Computed values

Formula  Space group  Case  Theory  K0 [GPa]
Cu2GaSiPS3  Pmn2_1  -  r2SCAN meta-GGA  86
ScW2O6  P4_2/mnm  -  r2SCAN meta-GGA  256
TiCrC2  P6_3/mmc  -  r2SCAN meta-GGA  277
NaLuTe2  R-3m  -  DFT (PBE)  30
Bi2HgSe4  Cmc2_1  -  r2SCAN+rVV10  32
BaTaO2(OH)3  P1  -  r2SCAN+rVV10  75
BaZn(CO3)F2  P6_3/m  without spin polarization  r2SCAN+rVV10  77
KLiPt  P6_3/mmc  -  r2SCAN meta-GGA  25
V3O2N  P4/mmm  -  DFT (PBE)  264
MoReB  P4/mbm  -  DFT (PBE)  330
ZrSnTe  P4/nmm  -  r2SCAN meta-GGA  88
Be6O3(BO3)2  C2/c  -  r2SCAN meta-GGA  179